| compound | system | theory | remark | result |
|---|---|---|---|---|
| amorphous Al2O3 with 7.2 OH per 100 Å² of surface | reaction Ru(C6H6)(chd) → Ru(C6H6)* + chd (with further changes of bonds; Ru(C6H6)(chd) = (benzene)(1,3-cyclohexadiene)ruthenium), surface cell area 1.11 nm² | ωB97M-V//r2SCAN+rVV10 | r2SCAN+rVV10 missed its lab check on barriers; a lower path may exist; crowded by its periodic images; one patch of a glass that a learned potential made; other bonds change too; the slab has a lower form | transition-state energy (relative to the separated reactants) 1.35 eV |
| hydrogenated amorphous silicon carbonitride (SiCN:H) with 39% H (modelled as Si36N22C28H54) | reaction Si-C + H2O → Si-OH + H-C of one molecule with one Si-C bond, at one 1.85 Å bond picked as typical, with the attacked Si bonded to 1 H, 1 N and 2 C, and the leaving C to 1 H and 3 Si at angles of 106°, 110° and 116° to the bond | PBE0-D3(BJ) on r2SCAN+rVV10 geometries | barely checked against measurements; the glass is a bond-switching model; probably about 0.2 eV too low, to judge by coupled cluster on molecules | transition-state energy (relative to the free gas and the empty glass) 2.45 eV; activation barrier (from the molecule's lowest state beside the bond) 3.09 eV |
| amorphous HfO2 with 6.7 OH per nm² | reaction O-H* + Ru(tmm)(CO)3 → O-Ru(CO)3(tmm·H)* (Ru(tmm)(CO)3 = tricarbonyl(trimethylenemethane)ruthenium) at a full inhibitor layer of acetylacetone (enol) (bound by Hacac + OH* → C5H7O2* + H2O; 3.3 per nm²), 1.19 nm² cell | ωB97M-V//r2SCAN+rVV10 | not checked against measurements; a higher saddle may lie on the way; a surface atom is drawn up, over an unknown barrier; an unconfirmed saddle; one patch of a glass that a learned potential made | transition-state energy (relative to the separated reactants) 2.95 eV; activation barrier (from the adsorbed state) 3.57 eV; shift of the transition-state energy by the inhibitor (inhibited less uninhibited surface, each at its best site) 2.40 eV |
| amorphous SiO2 with 4.1 OH per nm² | reaction O-H* + Mo(NtBu)2(NMe2)2 → O-Mo(NtBu)2(NMe2)* + HNMe2 (Mo(NtBu)2(NMe2)2 = bis(tert-butylimido)bis(dimethylamido)molybdenum) at a full inhibitor layer of trimethoxy(propyl)silane (bound by Si(nPr)(OMe)3 + H* → SiC5H13O2* + CH4O; 2.8 per nm²), 1.45 nm² cell | rev-vdW-DF2//r2SCAN+rVV10 | not checked against measurements; from a constrained structure, not a true saddle; one patch of a glass that a learned potential made; the slab has a lower form | transition-state energy (relative to the separated reactants) 4.67 eV; activation barrier (from the adsorbed state) 5.36 eV |